Calculated properties

Crystal	Space group	Theory	Result
AuInSn	Pnma, No. 62	DFT-r2SCAN	reflectance (450 nm) 68 %; reflectance (550 nm) 77 %; reflectance (633 nm) 75 %; reflectance (650 nm) 74 %
CrMn2Ir	P4/mmm, No. 123	DFT-r2SCAN	colour CIELAB (L*) 77; colour CIELAB (a*) 0.00; colour CIELAB (b*) 1; colour CIELAB (C*) 1
Fe2Pt6B	Fm-3m, No. 225	DFT-r2SCAN	plasma frequency 2.30 eV; rms Fermi velocity 3.25 ×10⁵ m/s; resistivity times mean free path 31.0 ×10⁻¹⁶ Ω m²
Mg14ZnBi	Amm2, No. 38	DFT-r2SCAN	volume 22 Å³/atom